A Pd_Rh center (next to 4 Mg and 4 Y) in MgY2Rh3 (space group P-3m1) (site fraction 1/18) was studied in DFT (PBEsol), where its electronic DOS in a window of about ±0.4 eV centered on the Fermi energy equals 0.351 states/eV per atom.
Within DFT (PBEsol), Mg2Cd2SeTe3 (space group Pm) is found to have a bulk modulus of 41 GPa.
A neutral Se-on-Te antisite (site 1 of 2) in In3GaTe2Se2 (space group R3m) (32-atom cell, from the pure elements) was studied in r²SCAN+D3(BJ), where its energy of formation equals -0.6 eV.
Tl2CO3 (space group C2/m) was studied in r²SCAN+rVV10, where its computed direct band gap equals 3.422 eV.
Within HSE03, a 2D slab of CoCrS2Br2 (space group P21/m) (2-layer) is found to have an ionization potential of 6.7 eV.
The (010) surface of Ni2Si (space group Pmmn) (9.4 Å film) was studied in DFT (r2SCAN), where its specific surface energy equals 2.1 J/m^2.
a (010)-oriented PbSnSSe surface (space group Cm) (d_slab = 12.6 Å) was studied in r²SCAN+SOC (remark: doubtful: it includes the strain energy of another functional's geometry), where its specific surface energy equals 0.1 J/m^2.
a (0001)-oriented Au3Sb2 surface (space group P-3m1) (d_slab = 8.2 Å) was studied in DFT (PBEsol), where its electronic DOS in a window of about ±0.2 eV centered on the Fermi energy equals 0.440 states/eV per atom.
a (10-10)-oriented Rb2LiCrBr6 surface (space group P-3m1) (d_slab = 18.9 Å) was studied in DFT-LDA, where its ionization potential equals 5.2 eV.
TaMoReSe6 (space group Cm) was studied in HSE06+D3, where its average interlayer distance d equals 6.597 Å.
Within DFT (PBEsol), a (100)-oriented Zr4IrGa surface (space group I422) (d_slab = 6.6 Å) is found to have a specific surface energy of 2.1 J/m^2.
Within TASK, Hf4Ni4Al2SbAs (space group I-4) is found to have a computed energy gap of 0.8 eV.